Computed values

Calculations on Sn2CoEu2O7 (#113) with PBE+U yield a lattice constant a of 8.489 Å and a lattice constant c of 5.704 Å.

Calculations on Ba2PbGeO6 (P4/mmm) with MACE-MPA-0 (machine-learned potential) yield a bulk modulus of 119 GPa.